Simulation summary

At the r²SCAN+rVV10 level, germanium telluride (Cmcm) shows a bulk modulus of 27 GPa. Measurements on GeTe (R3m) find a bulk modulus of 49.9 GPa.
According to r²SCAN+U, ordered Rb0.5Li0.5FeO2 (P2_1/c) has a largest atomic moment of 3.67 μB, a magnetisation of 0.00 T and a lead of parallel spins over the best other order of -308 meV per magnetic atom.
According to r2SCAN, LiBe4H4(BH4)5 (I-4) has an energy of formation of -0.1 eV per atom.
According to r2SCAN, Bi2ZnZrO6 (P2_1) has a density of 8.30 g/cm³, an energy above competing phases of 84 meV/atom and a cohesive energy of 4.88 eV/atom.